Ru(Me-amd)(CO) adsorbed on Ru(10-15) precovered with 11.8 O per nm², 1.35 nm² cell, Me-amd: N,N'-dimethylacetamidinate by rev-vdW-DF2 (remark: the search may have missed a lower arrangement of the layer) → net Bader charge on the adsorbate 1.06 e, work function change on adsorption -1.17 eV, highest harmonic wavenumber of the adsorbate 3067 cm-1